DFT results

MnH2Cl2 (C2/m) by r2SCAN+U+rVV10 → average spin moment per Mn atom including induced moments 5 Bohr magnetons